Computed values

Crystal & System & Theory & Remark & Reaction enthalpy at 298 K [eV] \\
\hline
the reaction 1/2 [CoCl2]2(g) + 3 SiH3CH3(g) → CoSi2(s) + SiCl2(g) + 9/2 H2(g) + 3 CH3(g) & - & ωB97M(2) with measured sublimation enthalpies and rev-vdW-DF2's formation energy of the solid & the same calculation in ωB97M-V missed its lab check & 4.47 \\
the reaction Ti(N(CH3)2)4(g) + 6 Al(CH3)2Cl(g) + 5/2 H2(g) → Al3Ti(s) + 3 Al(CH3)Cl2(g) + 4 CH3NCH2(g) + 9 CH4(g) & - & ωB97M-V with measured sublimation enthalpies and rev-vdW-DF2's formation energy of the solid & this method missed its lab check & -0.65 \\
the reaction Ru(C6H6)(chd)(g) + AlH3(N(CH3)3)(g) → RuAl(s) + C6H6(g) + 3/4 N(CH3)3(g) + 13/4 C2H4(g) + 1/4 HCN(g) & chd: 1,3-cyclohexadiene & ωB97M-V with measured sublimation enthalpies and rev-vdW-DF2's formation energy of the solid & this method missed its lab check & -1.19 \\
reaction 2 WOCl4(g) + 3 SiH4(g) → W(s) + WO2Cl2(g) + 3 SiCl2(g) + 6 H2(g) & - & CCSD(T) with measured sublimation enthalpies & - & 0.65 \\
the reaction Mo(CO)6(g) + 6 SiH2I2(g) → MoSi2(s) + 4 SiHI3(g) + 6 CO(g) + 4 H2(g) & - & ωB97M-V with measured sublimation enthalpies and rev-vdW-DF2's formation energy of the solid & this method missed its lab check & 0.49 \\
net deposition reaction 5 Ti(N(CH$_{3}$)$_{2}$)4(gas) + 9 SiH$_{2}$Cl$_{2}$(gas) = Ti$_{5}$Si$_{3}$(solid) + 6 SiHCl$_{3}$(gas) + 20 CH$_{3}$NCH$_{2}$(gas) + 16 H$_{2}$(gas) & - & ωB97M(2) with measured sublimation enthalpies and rev-vdW-DF2's formation energy of the solid & the same calculation in ωB97M-V missed its lab check & 21.90 \\
reaction Rh(acac)(cod)(g) + 19 H2O(g) → Rh(s) + 8 CO2(g) + 5 CO(g) + 57/2 H2(g) & acac: acetylacetonate, cod: 1,5-cyclooctadiene & CCSD(T) with measured sublimation enthalpies & - & 12.55 \\
reaction Sc(acac)3(g) + SiCl4(g) → ScSi(s) + 9/2 C2H2(g) + 6 CO(g) + 4 H2(g) + 4 HCl(g) & acac: acetylacetonate & ωB97M-V with measured sublimation enthalpies and rev-vdW-DF2's formation energy of the solid & this method missed its lab check & 24.17 \\
reaction Ru(hfac)2(CO)2(g) + 5/2 CH3OH(g) + 6 O2(g) → Ru(s) + 6 CO2(g) + 17/2 CO(g) + 12 HF(g) & hfac: hexafluoroacetylacetonate & ωB97M(2) with measured sublimation enthalpies & the same calculation in ωB97M-V missed its lab check & -25.05 \\
reaction Ni(CH2CHCH2)Cp(g) + 3/2 CH3OH(g) → Ni(s) + 8/3 CH3CHCH2(g) + 3/2 CO(g) & - & ωB97M-V with measured sublimation enthalpies & this method missed its lab check & -1.16 \\
the reaction Co(Me-amd)2(g) → Co(s) + C2H4(g) + C2H2(g) + 4 HCN(g) + 4 H2(g) & Me-amd: N,N'-dimethylacetamidinate & ωB97M(2) with measured sublimation enthalpies & the same calculation in ωB97M-V missed its lab check & 7.23 \\
the reaction Ni(iPr-amd)2(g) + Al(CH3CH(CH2)CH3)3(g) → NiAl(s) + HiPr-amd(g) + 2 CH3C(CH2)CH3(g) + CH3CHCH2(g) + 2 CH3CCH(g) + CH3CN(g) + HCN(g) + 9/2 H2(g) & HiPr-amd: N,N'-diisopropylacetamidine, iPr-amd: N,N'-diisopropylacetamidinate & ωB97M-V with measured sublimation enthalpies and rev-vdW-DF2's formation energy of the solid & this method missed its lab check & 7.13 \\